TbNi2Ge2 (I4/mmm): calculated and measured properties

### Lattice constant a
| source | value | notes |
|---|---|---|
| PBEsol | 4.018 Å | calculated |
| lab | 4.044 Å | CeAl2Ga2 type |

### Lattice constant c
| source | value | notes |
|---|---|---|
| PBEsol | 9.666 Å | calculated |
| lab | 9.782 Å | CeAl2Ga2 type |